Simulation summary

According to TASK on r2SCAN geometries, Sn_Zn-doped MgZnO$_{2}$ (Pmc21) at 6.25% site fraction, 1.3×10²¹ Sn/cm³ (ordered alloy, periodic array of neutral dopants, at the undoped r2SCAN lattice, no spin-orbit coupling) (remark: not checked against measurements; one dopant per cell can't show mixed charge states) has a host-band free-carrier count per dopant of 0.00.

According to LAK on r2SCAN geometries, 3C-SiC:O (F-43m, [O] = 1.5×10²¹ cm⁻³, 3.12% of Si sites) (periodic array of neutral dopants, at the undoped r2SCAN lattice, site symmetry mm2, no spin-orbit coupling) (remark: not checked against measurements; one dopant per cell can't show mixed charge states) has a host-band free-carrier count per dopant of 0.00.

At the TASK on r2SCAN geometries level, Zn$_{2}$SnO$_{4}$ (P$_{4122}$) doped with 3.1×10^21 cm^-3 Si on Sn sites (25% substitution) (periodic array of neutral dopants, at the undoped r2SCAN lattice, no spin-orbit coupling) (remark: not checked against measurements) shows a host-band free-carrier count per dopant of 0.00.

At the LAK on r2SCAN geometries level, aluminum-doped InP (F-43m) with a dopant concentration of 6.1×10²⁰ atoms/cm³ (3.12% of the indium replaced) (periodic array of neutral dopants, at the undoped r2SCAN+rVV10 lattice, no spin-orbit coupling) (remark: not checked against measurements) shows a host-band free-carrier count per dopant of 0.00.